DFT results

a free-standing (001) film of 6 cation layers cut from polar orthorhombic (Pca21) Hf0.5Zr0.5O2, polar axis c, Hf and Zr in alternate planes, with 2 × (F⁻ added on the positive face and O replaced by F on the negative face) per 26 Å² cell, faces named by its polarization as cut
functional: LDA on r2SCAN+rVV10 geometries
remark: not checked against measurements; the film left that phase as it relaxed, and what it became depends on the search; rough, as the bare film leaves this phase
ΔE per added surface charge pair vs. the bare slab (HF consumed, H₂O released, ΔE < 0 is favorable): -3.324 eV

slab model of the orthorhombic Pca21 ZrO₂ (001) surface (free-standing, 6 cation layers), polar axis along c, 4 H₂O adsorbed on each surface and 1 H⁺ transferred from the positive to the negative surface per 27 Å² cell
functional: one-shot HSE06 on r2SCAN+rVV10 orbitals and geometries
remark: not checked against measurements; rough, as the bare film leaves this phase
energy change per cell on H₂O uptake, relative to the bare film (negative if favourable): -7.219 eV

slab model of the orthorhombic Pca21 HfO₂ (001) surface (free-standing, 6 cation layers), c-axis polarization, per 26 Å² cell: 1 extra NH₂⁻ on the positive side, 1 extra H⁺ on the negative side
functional: LDA on r2SCAN+rVV10 geometries
remark: not checked against measurements; rough, as the bare film leaves this phase
NH₃ adsorption energy per pair of charges placed on the faces, relative to the clean slab (negative if exothermic): -0.943 eV